crystal	theory	remark	static dielectric constant
amorphous In66Sn34 oxide	r²SCAN	a learned potential made the glass	15.6
Hf0.57Sr0.43O1.57 glass	r²SCAN	a learned potential made the glass	15.5
Si0.71Ba0.19P0.1O1.86 glass	r²SCAN	a learned potential made the glass	6.75
Ge19Se58Si23 glass	r²SCAN	a learned potential made the glass	10.3
amorphous Ti60Ta21Nb19 oxide	r²SCAN	a learned potential made the glass	28.5
Si0.73Ba0.17Ge0.1O1.83 glass	r²SCAN	a learned potential made the glass	6.35
As27Ge27S26Se20 glass	r²SCAN	a learned potential made the glass	11.0
Si0.73P0.16B0.11O2.025 glass	r²SCAN	a learned potential made the glass	3.97